## amorphous In-Ga mixed oxide with a molar In-to-Ga ratio of 2:1, O atom (bonded to 3 In and 1 Ga at 1.87 to 2.26 Å), no defects, quench #6
LAK on r2SCAN geometries results
remark: such values missed their lab check; a learned potential made the glass
oxygen-17 quadrupolar coupling C_Q: 1.50 MHz

## amorphous In-Ga mixed oxide with a molar In-to-Ga ratio of 1:5, O atom (bonded to 1 In and 2 Ga; 2.94 Å from the defect) at an O vacancy (charge 0; the missing O was bonded to 3 Ga; nearest metals Ga at 1.5 Å, Ga at 1.6 Å, Ga at 2.3 Å, In at 3.5 Å and Ga at 3.7 Å)
HSE06 on r2SCAN geometries results
remark: such values missed their lab check; a learned potential made the glass; the sign means little, as η is near 1
oxygen-17 quadrupolar coupling C_Q: 5.28 MHz

## amorphous indium gallium zinc oxide with an atomic ratio of In:Ga:Zn = 3:2:1, O atom (bonded to 4 In at 2.05 to 2.39 Å), no defects, quench #7
LAK on r2SCAN geometries results
remark: such values missed their lab check; a learned potential made the glass
oxygen-17 quadrupolar coupling C_Q: -2.61 MHz